{"compound": "monoclinic HfO2", "space_group": "P21/c", "system": "In on Hf's site next to Ta on Hf's site, charge +1, spin 1/2, about C1 symmetry, nucleus: O with 2 Hf at 2.14 to 2.23 Å and 1 In at 2.20 Å, with the most spin", "method": "PBEsol on HSE06 geometries", "isotropic ¹⁷O hyperfine coupling a [MHz]": -18.6, "axial ¹⁷O hyperfine coupling b (A∥ = a + 2b) [MHz]": -71.5, "quadrupole coupling eQVzz/h of ¹⁷O [MHz]": -6.75, "net spin on the atom (in its Voronoi cell) [electrons]": 0.492}
{"compound": "alpha-Al2O3", "space_group": "No. 167", "system": "ruthenium-for-aluminum substitution (Ru_Al), charge -2, spin 1/2, about C1 symmetry, nucleus: O with 3 Al at 1.75 to 1.86 Å and 1 Ru at 2.23 Å, 2.23 Å from the atom with the most spin", "method": "PBEsol on HSE06 geometries", "remark": "this charge is never the stable one", "isotropic ¹⁷O hyperfine coupling a [MHz]": -87.3, "axial ¹⁷O hyperfine coupling b (A∥ = a + 2b) [MHz]": -9.99, "quadrupole coupling eQVzz/h of ¹⁷O [MHz]": 2.08, "net spin on the atom (in its Voronoi cell) [electrons]": 0.072}